Calculated properties

Task: estimate the r2SCAN result for ordered Mg0.75Zn0.25Se in #121.
Answer: average electron effective mass 0.20 m0

Q: What does HSE06 give for SrPtO3 in #74 (-2% biaxial strain in the (100) plane)?
A: The lattice parameter a is 5.587 angstrom, the unit-cell parameter b is 7.705 angstrom, the c-axis length is 5.586 angstrom, the theoretical density is 9.134 g cm⁻³, the mean NN distance is 2.071 angstrom and the shortest Pt nearest-neighbour distance is 1.990 angstrom.

Task: estimate the HSE06 result for CuGeBi in #216 (remark: without LO-TO splitting).
Answer: highest-frequency Γ mode without LO–TO splitting 123 cm-1

Task: estimate the PBEsol result for silver orthotellurate (Ag6TeO6) in #148.
Answer: lowest ω_opt(Γ) (< 0 if imaginary) 50.98 cm-1

Task: estimate the HSE12 result for CdBeZn2S4 in R3m (on the lattice of MgBeZn2S4).
Answer: calculated energy band gap 3.4 eV

Q: What does PET-MAD-S 1.6 (machine-learned potential) give for lithium superoxide (LiO2) in #14 (remark: without LO-TO splitting)?
A: The highest-frequency Γ mode without LO–TO splitting is 1206 cm-1.

Task: estimate the optB88-vdW result for KRbMg3GeP4 in #3 (+1.2% uniaxial strain along [001]).
Answer: calculated energy band gap 0.9 eV

Task: estimate the SOGGA11-X result for LiSi2P3 in Imm2 (+1.5% shear strain between [001] and [100]).
Answer: calculated energy band gap 2.6 eV